{"formula": "Y₂(CN₂)₃", "sg": "#12", "case": "H interstitial (Hᵢ)", "xc": "HSE06", "(-/+) level relative to the valence band maximum [eV]": 2.45, "(-/+) level's depth below the conduction band minimum [eV]": 1.12}
{"formula": "PrAl3(BO3)4", "sg": "C2/c", "case": "(11-1) surface, ending in O over 2 O, from the bulk band edges", "xc": "HSE06", "remark": "4f levels left out", "IP [eV]": 8.26}
{"formula": "stibnite-type Bi₂S₃", "case": "Bi self-interstitial (Biᵢ)", "xc": "HSE06", "(+/3+) level relative to the valence band maximum [eV]": 1.34, "(+/3+) level's depth below the conduction band minimum [eV]": 0.65}
{"formula": "trigonal Se", "sg": "P3121", "case": "(11-20) surface, ending in 2 Se over Se and, on the other side, ending in Se over 2 Se", "xc": "r²SCAN+rVV10", "surface energy averaged over both terminations [J/m^2]": 0.22, "average isotropic surface stress (positive = tensile) [N/m]": 0.2, "measured": "Se (P3121): mean surface energy 0.291 J/m² (sessile drop)"}